PBEsol run on monoclinic BaAuBiSe3 [P21/m, monoclinic], (010) facet, slab thickness = 6.4 Å (remark: doubtful: the cells may differ in a second way, such as a distortion that only some of them made, so their differences needn't come from the stated change) finished: surface energy = 0.47 J/m²
PBEsol run on Zr5ZnSb3 [P63/mcm], neutral Zn-on-Zr antisite (8-fold site), 36-atom cell, from the pure elements finished: formation energy = 1.92 eV